Computed values

amorphous Ga-Zn oxide (Ga:Zn = 1:1), O atom (neighbours Ga at 1.87 Å (which has 3 O), Ga at 1.88 Å (4 O), Zn at 1.90 Å (3 O); 2.89 Å from the defect) at an O vacancy holding one H (charge 0; as H on metal; the missing O was bonded to 2 Ga and 2 Zn; nearest metals Zn at 1.8 Å, Ga at 2.1 Å, Zn at 2.6 Å, Ga at 2.8 Å and Zn at 3.1 Å); LAK on r2SCAN geometries (remark: not checked against measurements; a learned potential made the glass; it may ionize in a larger cell; this form is never the stable one in HSE06); ¹⁷O isotropic hfcc: -146 MHz; principal ¹⁷O hyperfine coupling constant of smallest magnitude: -140 MHz; intermediate-magnitude principal value of the ¹⁷O hyperfine tensor: -140 MHz; largest-magnitude ¹⁷O A-tensor principal component: -157 MHz